Simulation summary

We ran r2SCAN meta-GGA on Hf3Zr5N8 (R-3m) and found that its shear modulus of elasticity is 161 GPa and its E-modulus is 403 GPa.
When LaNbSi₃ (P6₃/mmc, hexagonal) is calculated with DFT (PBEsol), the shear modulus of elasticity is 82 GPa and the E-modulus is 201 GPa.
When ThRh5As2 (Immm) is calculated with r2SCAN meta-GGA, the shear modulus of elasticity is 83 GPa and the E-modulus is 217 GPa.
We ran r2SCAN meta-GGA on La₃SnTe₂ (C2/c, monoclinic) and found that its shear modulus of elasticity is 30 GPa and its E-modulus is 75 GPa.
When Cd₂MgS₃ (Cmc2₁, orthorhombic) is calculated with r2SCAN meta-GGA, the shear modulus of elasticity is 18 GPa and the E-modulus is 49 GPa.
When Ge₃Se₂Te (P3m1, trigonal) is calculated with r2SCAN+rVV10, the shear modulus of elasticity is 27 GPa and the E-modulus is 67 GPa.
When Al₂VZn (P4/mmm, tetragonal) is calculated with r2SCAN meta-GGA, the shear modulus of elasticity is 85 GPa and the E-modulus is 203 GPa.
We ran r2SCAN meta-GGA on Ti4N5 (C2/m) and found that its shear modulus of elasticity is 155 GPa and its E-modulus is 385 GPa.